Simulation summary

Formula & Symmetry & System & Method & Remark & Defect formation energy [eV] \\
\hline
La4GeAsS2 & P2/m & neutral Ge-on-As antisite, 32-atom cell, from the pure elements & DFT (LDA) & doubtful: it includes the strain energy of another functional's geometry & 1.69 \\
Y-Zn-Al compound YZn$_{2}$Al$_{2}$ & I4/mmm, #139 & neutral neon interstitial (Ne$_{\mathrm{i}}$), 25-atom supercell, elemental reference states & DFT-PBEsol & - & 4.11 \\
niobium platinum silicide Nb$_{2}$PtSi$_{2}$ & C2/m, #12 & neutral platinum vacancy (VPt), 30-atom supercell, elemental reference states & r2SCAN+rVV10 & - & 1.77 \\
Hg$_{4}$SSe$_{2}$Te & I$\bar{4}$2m, #121 & neutral mercury-on-selenium antisite (HgSe), 32-atom supercell, elemental reference states & vdW-DF3-opt1 & doubtful: it includes the strain energy of another functional's geometry & 1.61 \\